{"formula": "SrCa3La2Bi2O12", "sg": "P1", "xc": "PBEsol, on the structure from r2SCANh", "electronic permittivity in PBEsol": 4.52}
{"formula": "dolomite-type BaTi(BO3)2", "sg": "R-3", "xc": "PBEsol, on the structure from r2SCANh", "electronic permittivity in PBEsol": 4.15}
{"formula": "MnMg3Te4", "sg": "P-4m2", "xc": "PBEsol, on the structure from r2SCAN", "electronic permittivity in PBEsol": 6.34}